Computed values

Q: What does r2SCAN on HSE06 geometries give for the V_O–N_O pair in magnesium oxide (Fm-3m) (charge state 0, total spin 1/2, approximate point group C2v)?
A: The total magnesium spin population is 0.72 electrons, the total nitrogen spin population is 0.06 electrons and the total oxygen spin population is 0.21 electrons.